{"formula": "pristine MgO(100)", "case": "etch step SOCl2(g) → Cl (on 1 Mg) + SOCl (on 2 Mg and 1 O), with the surface's Mg-O parted (SOCl2 breaking its S-Cl bond), supercell cross-section 1.41 nm²", "xc": "r2SCAN+rVV10", "ZPE(TS) − ZPE(adsorbed reactant) [eV]": -0.01, "transition-state ZPVE relative to that of the separated reactants [eV]": 0.01, "ZPE correction to E_ads (before reaction) [eV]": 0.02, "vibrational zero-point correction to the product energy with respect to the infinitely separated reactants [eV]": 0.03}
{"formula": "otherwise H-passivated diamond(001)-2×1", "case": "reaction F* + H* → HF(g) (recombinative desorption) at the two atoms of one dimer (C-F and C-H), periodic surface cell, 1.01 nm²", "xc": "RPBE//r2SCAN+rVV10", "remark": "r2SCAN+rVV10 missed its lab check on barriers", "activation energy [eV]": 3.03, "reverse activation barrier measured from the adsorbed final state [eV]": 0.75}
{"formula": "Si2Cl6* → SiCl2SiCl3* + Cl* on Co/Si-terminated CoSi(100) with 3.4 preadsorbed CO per nm²", "case": "cell cross-section 1.17 nm^2", "xc": "RPBE//rev-vdW-DF2", "remark": "the reactant is unbound in this method, so this means little", "forward activation barrier from the adsorbed reactant [eV]": 0.06}
{"formula": "clean (110) facet of rutile-structured TiO2", "case": "ligand transfer O* + MoF6 → O-MoF5* + F*, which hands F to a top Ti atom (originally bonded to 5 O), 1.15 nm^2 surface supercell", "xc": "transition-state theory on RPBE//r2SCAN+rVV10", "remark": "not checked against measurements; a barrierless path may exist; sensitive to the slab's thickness", "log10 r (r in s⁻¹ per free site) from the gas phase at 1 Torr, 150 °C": -9.0, "log10 r (r in s⁻¹ per free site) from the gas phase at 1 Torr, 250 °C": -7.1, "log10 r (r in s⁻¹ per free site) from the gas phase at 1 Torr, 350 °C": -5.8}
{"formula": "the gas-phase protolysis TiH3Br + H2 → TiH4 + HBr", "xc": "ωB97X-D3(BJ)", "entropy of reaction at 298 K and 1 bar [J/(mol K)]": 8.7, "zero-point vibrational energy contribution to the heat of reaction [kJ/mol]": 0.2}
{"formula": "O vacancy with added N near the Al2O3/Al0.25Ga0.75N(0001) interface", "case": "interface 1, Al0.25Ga0.75N (0001) (Ga face)/amorphous Al2O3, d = 0.8 Å into the Al2O3", "xc": "HSE", "remark": "one site in one model; the glass itself may hold the carrier; this method missed its lab check", "Et − Ev (+2/+1), Al0.25Ga0.75N [eV]": 0.58}
{"formula": "reaction Mo(PhEt)2* → Mo(cyclo[C(CHCH3)CHCHCHCHCH])(PhEt)* + H* on Mo(110) precovered with 4.6 H per nm²", "case": "1.75 nm² cell, PhEt: ethylbenzene", "xc": "r2SCAN+rVV10//rev-vdW-DF2", "remark": "the same calculation in rev-vdW-DF2 missed its lab check on clean surfaces' barriers", "forward activation barrier from the adsorbed reactant [eV]": 0.39}
{"formula": "(101) surface of α-cristobalite SiO2 with a single-silanol density of 4.9 nm⁻²", "case": "etch step (*NH)SiF(CH3)2 + HF(g) + NH3(g) → *NH2 + NH3(g) + SiF2(CH3)2(g) (HF breaking the last Si-N back bond, with NH3 as the proton's relay), supercell cross-section 1.63 nm²", "xc": "HSE06-D3(BJ)//r2SCAN+rVV10", "remark": "not checked against measurements", "reaction energy ΔEr (free reactants → free products) [eV]": -0.45, "energy change on forming the adsorbed products from the separated reactants [eV]": -1.18, "energy required to desorb both gaseous products [eV]": 0.73}
{"formula": "otherwise H-passivated 4H-SiC(000-1)", "case": "reaction BH3(g) → BH2* + H* (dissociative adsorption) at two neighbouring top atoms (bare C and bare C), periodic surface cell, 0.98 nm²", "xc": "r2SCAN+rVV10", "remark": "not checked against measurements; its electronic state is in doubt", "E_ads before reaction (negative = bound) [eV]": -1.38}
{"formula": "V_O–N complex near the a-Al2O3/β-Ga2O3(-201) interface", "case": "d_int = 0.7 Å (in a-Al2O3, from interface #2)", "xc": "HSE", "remark": "one site in one model; a metastable level; the defect moves or rebonds away from this site; includes a wider rearrangement of the stack; an unsure charge correction; this method missed its lab check", "(+4/+3) charge transition level above the VBM of β-Ga2O3 [eV]": 2.27}
{"formula": "monoclinic HfO2", "case": "complex formed by Sn replacing Hf and a H interstitial, overall spin moment 0 μB when the defect charge is -1, 1 μB when it is -2, metastable arrangement when it is -1", "xc": "r²SCAN", "remark": "one charge is never the lowest (negative U); the pair isn't bound at some charges", "configuration-coordinate difference ΔQ between the q = -1 and q = -2 equilibrium geometries [amu^½ Å]": 2.20, "largest atomic displacement between the -1 and -2 charge states [Å]": 0.19}
{"formula": "rutile SnO2", "case": "Tc replacing Sn, charge +1, spin 1, about C2h symmetry, nucleus: Sn with 6 O at 2.05 to 2.13 Å, 3.74 Å from the atom with the most spin, mean of 2 alike", "xc": "DD-PBE0 on HSE06 geometries", "local spin population from Voronoi analysis [electrons]": 0.003}